Calculated properties

hydroxylated monoclinic HfO2(001), with 7.6 bridging OH per nm², then modified (OH replaced by Cl: 0.9 per nm²), recoil ejection of HfCl from the surface, HfCl kicked as a unit along the outward surface normal, shared ligands included, bound by 5 Hf-O and 1 Cl-Hf bonds, Hf 1.80 Å below the topmost atom, 1.06 nm² supercell, T = 0 K by DFT (r2SCAN) -> pre-recoil average Bader net charge of the oxygen atoms bonded to it -1.31 e